First-principles data

According to EAM (force field), tetragonal Fe6PtNi (P4/mmm) (remark: doubtful: it relaxed to a cell whose proportions differ from the given one's by over 8%) has a bulk modulus of 193 GPa.